First-principles data

LAK on r2SCAN geometries predicts that Pb-doped ZnO (P63mc, 2.78% of Zn sites substituted, 1.2×10²¹ cm⁻³) (periodic array of neutral dopants, at the undoped r2SCAN lattice, no spin-orbit coupling) (remark: not checked against measurements) has a shift of the valence band maximum on doping, referenced to the host atomic cores of 0.016 eV, a spectral weight P_Km(k) of the valence band edge state of 93 % and a Pb share of the VB edge of 0.1 %.

DFT (r2SCAN) gives the P-4m2 phase of Si3Ge with vanadium substituted for 6.25% of its germanium atoms (7.5×10²⁰ dopants per cm³) (ordered alloy, periodic array of neutral dopants, at the undoped r2SCAN lattice, no spin-orbit coupling) (remark: not checked against measurements) a shift of the valence band maximum on doping, referenced to the host atomic cores of -0.180 eV, a spectral weight P_Km(k) of the valence band edge state of 78 %, a V share of the VB edge of 14 % and a VBM spin splitting (minority − majority) of 0.109 eV.

HSE06 on r2SCAN geometries predicts that InAlP2 (P-4m2) with C on 3.12% of the P sites (6.8×10²⁰ cm⁻³) (ordered alloy, periodic array of neutral dopants, at the undoped r2SCAN lattice, no spin-orbit coupling) (remark: not checked against measurements) has a shift of the valence band maximum on doping, referenced to the host atomic cores of 0.092 eV, a spectral weight P_Km(k) of the valence band edge state of 99 %, a C share of the VB edge of 2.5 %, a ΔE_C on doping (host-core aligned) of 0.052 eV, a spectral weight retained by the conduction band edge of 99 % and a C-projected weight of the conduction-band edge of 1.3 %.

LAK on r2SCAN geometries predicts that Be-substituted InAlP2 (P-4m2, 12.5% of the Al sublattice, dopant concentration 1.4×10²¹ cm⁻³) (ordered alloy, periodic array of neutral dopants, at the undoped r2SCAN lattice, no spin-orbit coupling) (remark: not checked against measurements) has a shift of the valence band maximum on doping, referenced to the host atomic cores of 0.139 eV, a spectral weight P_Km(k) of the valence band edge state of 99 %, a Be share of the VB edge of 0.9 %, a ΔE_C on doping (host-core aligned) of 0.127 eV, a spectral weight retained by the conduction band edge of 100 % and a Be-projected weight of the conduction-band edge of 1.3 %.

HSE06 on r2SCAN geometries gives SiC (polytype 3C, space group F-43m, dopant Se, C-site dopant occupancy 6.25%, concentration 3.0×10²¹ cm⁻³) (periodic array of neutral dopants, at the undoped r2SCAN lattice, no spin-orbit coupling) (remark: not checked against measurements) a shift of the valence band maximum on doping, referenced to the host atomic cores of -0.143 eV, a spectral weight P_Km(k) of the valence band edge state of 97 %, a Se share of the VB edge of 8.4 %, a ΔE_C on doping (host-core aligned) of -0.456 eV, a spectral weight retained by the conduction band edge of 98 % and a Se-projected weight of the conduction-band edge of 4.5 %.

TASK on r2SCAN geometries predicts that BAs (F-43m) with Ge on 1.56% of the As sites (5.7×10²⁰ cm⁻³) (periodic array of neutral dopants, at the undoped r2SCAN lattice, no spin-orbit coupling) (remark: not checked against measurements) has a shift of the valence band maximum on doping, referenced to the host atomic cores of 0.094 eV, a spectral weight P_Km(k) of the valence band edge state of 97 %, a Ge share of the VB edge of 2.8 %, a ΔE_C on doping (host-core aligned) of 0.038 eV, a spectral weight retained by the conduction band edge of 99 % and a Ge-projected weight of the conduction-band edge of 0.5 %.

LAK on r2SCAN geometries predicts that rutile GeO2 (P42/mnm) with Hf/(Hf+Ge) = 6.25% (2.2×10²¹ cm⁻³) (periodic array of neutral dopants, at the undoped r2SCAN lattice, no spin-orbit coupling) (remark: not checked against measurements) has a shift of the valence band maximum on doping, referenced to the host atomic cores of -0.018 eV, a spectral weight P_Km(k) of the valence band edge state of 99 %, a Hf share of the VB edge of 0.1 %, a ΔE_C on doping (host-core aligned) of 0.300 eV, a spectral weight retained by the conduction band edge of 91 % and a Hf-projected weight of the conduction-band edge of 0.8 %.

TASK on r2SCAN geometries predicts that ZnTe:Br (F-43m, N_Br = 2.8×10²⁰ cm⁻³, 1.56% of Te sites) (periodic array of neutral dopants, at the undoped r2SCAN+rVV10 lattice, no spin-orbit coupling) (remark: not checked against measurements) has a shift of the valence band maximum on doping, referenced to the host atomic cores of -0.033 eV, a spectral weight P_Km(k) of the valence band edge state of 97 %, a Br share of the VB edge of 0.2 %, a ΔE_C on doping (host-core aligned) of -0.167 eV, a spectral weight retained by the conduction band edge of 66 % and a Br-projected weight of the conduction-band edge of 3.1 %.

DFT (r2SCAN) predicts that Zr-doped GaN (P63mc, 6.25% of Ga sites substituted, 2.7×10²¹ cm⁻³) (periodic array of neutral dopants, at the undoped r2SCAN lattice, no spin-orbit coupling) (remark: not checked against measurements; dopant states pin the Fermi level, so the carrier count is an estimate) has a shift of the valence band maximum on doping, referenced to the host atomic cores of -0.122 eV, a spectral weight P_Km(k) of the valence band edge state of 84 %, a Zr share of the VB edge of 0.3 %, a VBM spin splitting (minority − majority) of 0.002 eV, a ΔE_C on doping (host-core aligned) of -0.028 eV and a spectral weight retained by the conduction band edge of 95 %.

DFT (r2SCAN) gives Sn-substituted α-Ga2O3 (R-3c) ([Sn] = 2.6×10²¹ cm⁻³, 6.25% of Ga sites) (periodic array of neutral dopants, at the undoped r2SCAN lattice, no spin-orbit coupling) (remark: not checked against measurements) a shift of the valence band maximum on doping, referenced to the host atomic cores of -0.102 eV, a spectral weight P_Km(k) of the valence band edge state of 97 %, a Sn share of the VB edge of 0.3 %, a ΔE_C on doping (host-core aligned) of -0.232 eV, a spectral weight retained by the conduction band edge of 98 % and a Sn-projected weight of the conduction-band edge of 7.4 %.

DFT (r2SCAN) predicts that AlAs (F-43m) with Ge on 1.56% of the Al sites (3.4×10²⁰ cm⁻³) (periodic array of neutral dopants, at the undoped r2SCAN lattice, no spin-orbit coupling) (remark: not checked against measurements) has a shift of the valence band maximum on doping, referenced to the host atomic cores of -0.009 eV, a spectral weight P_Km(k) of the valence band edge state of 100 %, a Ge share of the VB edge of 0.3 %, a VBM spin splitting (minority − majority) of 0.004 eV, a ΔE_C on doping (host-core aligned) of -0.012 eV and a spectral weight retained by the conduction band edge of 100 %.

DFT (r2SCAN) predicts that Hf-doped GaN (P63mc, 2.78% of Ga sites substituted, 1.2×10²¹ cm⁻³) (periodic array of neutral dopants, at the undoped r2SCAN lattice, no spin-orbit coupling) (remark: not checked against measurements) has a shift of the valence band maximum on doping, referenced to the host atomic cores of -0.073 eV, a spectral weight P_Km(k) of the valence band edge state of 92 %, a Hf share of the VB edge of 0.4 %, a ΔE_C on doping (host-core aligned) of -0.019 eV, a spectral weight retained by the conduction band edge of 99 % and a Hf-projected weight of the conduction-band edge of 0.7 %.

HSE06 on r2SCAN geometries gives silicon-doped InAlP2 (P-4m2) containing 6.8×10²⁰ cm⁻³ of substitutional Si_Al (6.25% of that sublattice) (ordered alloy, periodic array of neutral dopants, at the undoped r2SCAN lattice, no spin-orbit coupling) (remark: not checked against measurements) a shift of the valence band maximum on doping, referenced to the host atomic cores of -0.028 eV, a spectral weight P_Km(k) of the valence band edge state of 99 %, a Si share of the VB edge of 0.4 %, a ΔE_C on doping (host-core aligned) of -0.062 eV, a spectral weight retained by the conduction band edge of 98 % and a Si-projected weight of the conduction-band edge of 2.8 %.

HSE06 on r2SCAN+rVV10 geometries predicts that 2H-MoS2 (P63/mmc) with a substitutional P_S density of 5.8×10²⁰ cm⁻³ (1.56% of the S sublattice) (bulk layered crystal, periodic array of neutral dopants, at the undoped r2SCAN+rVV10 lattice, no spin-orbit coupling) (remark: not checked against measurements) has a shift of the valence band maximum on doping, referenced to the host atomic cores of 0.129 eV, a spectral weight P_Km(k) of the valence band edge state of 95 %, a P share of the VB edge of 2.7 %, a ΔE_C on doping (host-core aligned) of 0.020 eV, a spectral weight retained by the conduction band edge of 98 % and a P-projected weight of the conduction-band edge of 0.2 %.

DFT (r2SCAN) predicts that Te-substituted GaAlAs2 (P-4m2, 6.25% of the As sublattice, dopant concentration 1.4×10²¹ cm⁻³) (ordered alloy, periodic array of neutral dopants, at the undoped r2SCAN lattice, no spin-orbit coupling) (remark: not checked against measurements) has a shift of the valence band maximum on doping, referenced to the host atomic cores of -0.095 eV, a spectral weight P_Km(k) of the valence band edge state of 99 %, a Te share of the VB edge of 5.9 %, a ΔE_C on doping (host-core aligned) of -0.065 eV, a spectral weight retained by the conduction band edge of 99 % and a Te-projected weight of the conduction-band edge of 3.1 %.

LAK on r2SCAN+rVV10 geometries predicts that 2H-MoTe2 (P63/mmc) with a substitutional I_Te density of 2.6×10²⁰ cm⁻³ (1% of the Te sublattice) (bulk layered crystal, periodic array of neutral dopants, at the undoped r2SCAN+rVV10 lattice, no spin-orbit coupling) (remark: not checked against measurements) has a shift of the valence band maximum on doping, referenced to the host atomic cores of -0.012 eV, a spectral weight P_Km(k) of the valence band edge state of 99 %, an I share of the VB edge of 0.1 %, a ΔE_C on doping (host-core aligned) of -0.025 eV, a spectral weight retained by the conduction band edge of 97 % and an I-projected weight of the conduction-band edge of 0.7 %.